monoclinic Ta2Br (tantalum bromide) (C2/m), lattice parameters set to Ta2Cl values by PBEsol → density of states within about 0.2 eV of the Fermi energy 0.612 states/eV per atom, Fermi velocity averaged over the Fermi surface 4.517 10⁵ m/s